DFT results

Na3Cr4F12 (R-3) by r2SCAN+U+rVV10 -> volume per atom 13 Å3/atom
Mg3NiS4 (Pm-3m), transition: Néel by r2SCAN+rVV10 fit to orders, Monte Carlo -> Néel temperature from energy mapping 659 K
K2SrP4O12 (I-4) by DFT (PBE) -> calculated density 2.67 g/cm3, energy relative to competing phases -9 meV/atom, cohesive energy 5.27 eV per atom [lab value: density = 2.838 g/cm³ (tetragonal, X-ray diffraction)]
AgPt3O6 (Cmmm) by r2SCAN meta-GGA -> ΔHf -0.6 eV per atom
ThIrI (P4/nmm) by r2SCAN meta-GGA -> computed band-gap energy 0.0 eV
Dion–Jacobson RbPrTa2O7 (P4/mmm) by r2SCAN meta-GGA -> ΔHf -3.2 eV per atom
cubic bismuth(III) fluoride by r2SCAN meta-GGA -> ΔHf -2.4 eV per atom [lab value: formation enthalpy = -910.4 kJ/mol (cubic, 298 K)]
LiMg4GaO6 (P3112) by the Bethe-Salpeter equation (on r2SCAN's bands) -> BSE-calculated electron–hole binding energy of the lowest-lying spin-singlet exciton 0.479 eV, E(first bright exciton) − E(S1) 0.000 meV, E(first non-dark singlet) − E(S1) 0.000 meV, total oscillator strength of the first bright excitonic transition 0.95 per nm³, oscillator strength of the first bright exciton along its strongest polarization direction 2.9 per nm³
Sr2FeRuO6 (C2/m) by r2SCAN+U -> maximum local magnetic moment 3.92 Bohr magnetons, saturation magnetisation μ_0M_s 0.00 T, energy of the lowest non-ferromagnetic order relative to the ferromagnetic state -68 meV per magnetic atom
CeNi3In2 (P6/mmm) by DFT (PBE) -> bulk modulus B 98 GPa
CdMoF6 (R-3) by r2SCAN+U (remark: the magnetic order is undecided) -> maximum local magnetic moment 1.13 Bohr magnetons, saturation magnetisation μ_0M_s 0.20 T, energy of the lowest non-ferromagnetic order relative to the ferromagnetic state 0.0 meV per magnetic atom
LaCo2B2C (I4/mmm), non-spin-polarized by r2SCAN meta-GGA -> ΔHf -0.3 eV per atom